{"formula": "Pd8Zn2Pb", "sg": "No. 12", "xc": "DFT-PBEsol", "formation energy from the elements [eV per atom]": -0.32}
{"formula": "PdCo2Ge2", "sg": "No. 127", "xc": "rSCAN", "remark": "doubtful: it includes the strain energy of another functional's geometry", "formation energy from the elements [eV per atom]": -0.12}
{"formula": "alpha-Bi2SeO5", "sg": "Aem2", "xc": "HSE06+D3(BJ)", "formation energy from the elements [eV per atom]": -1.12, "observed": "formation enthalpy = -884.5 kJ/mol (polycrystal, 298.15 K, decomposition equilibrium)"}
{"formula": "CuTlS2", "sg": "No. 115", "xc": "MACE-MPA-0 (machine-learned potential)", "formation energy from the elements [eV per atom]": -0.22, "observed": "CuTlS2 (phase not stated): formation enthalpy = -98.6 kJ/mol (298 K, EMF)"}